DFT results

Q: What does HSE06 give for BeCO3 (Ama2, orthorhombic)?
A: The calculated band gap is 7.81 eV.

Task: estimate the r2SCAN+rVV10 result for MgIn2Te4 (I-4, tetragonal).
Answer: mean electron mass 0.21 m_e

Task: estimate the G0W0 with spin-orbit coupling result for Mg2ScSbO6 (R3, rhombohedral).
Answer: calculated band gap 6.18 eV

Q: What does r2SCAN+rVV10 give for GaTeCl (Pnma, orthorhombic)?
A: The energy of formation is -0.86 eV/atom.

Task: estimate the HSE06 result for Ag2CdGeS4 (Pmn21).
Answer: calculated band gap 1.79 eV
Experimentally, Ag2CdGeS4 (orthorhombic) has a band gap of 2.32 eV.

Q: What does PBE give for Cs2Pt3Se4 (Fmmm, orthorhombic)?
A: The net moment is 0.00 μB/atom.

Q: What does r²SCAN give for ilmenite-type CdGeO3 (remark: without LO-TO splitting)?
A: The top optical phonon is 704 cm-1.

Q: What does r2SCAN with independent particles and r2SCAN's gap give for CsGa3 (I-4m2, tetragonal)?
A: The electronic permittivity by independent particles is 29.11 and the spread of the onset of absorption between polarisations is 0.13 eV.

Q: What does G₀W₀@HSE06 (with r2SCAN's spin-orbit coupling added) give for ZnBe2I4Br2 (Ibam, orthorhombic) (start: HSE06)?
A: The least direct gap by G0W0 from HSE06 with spin-orbit coupling is 5.60 eV and the excess of the least direct gap over the band gap by G0W0 from HSE06 with spin-orbit coupling is 0.00 eV.

Q: What does r2SCAN+U give for LiNiF6 (R-3)?
A: The energy of formation is -1.69 eV/atom.

Task: estimate the r²SCAN result for Ti5AlSb2 (I4/mcm, tetragonal).
Answer: calculated band gap 0.00 eV

Task: estimate the r²SCAN result for La2Si6O15 (R-3c, rhombohedral).
Answer: volume 13.6 Å³/atom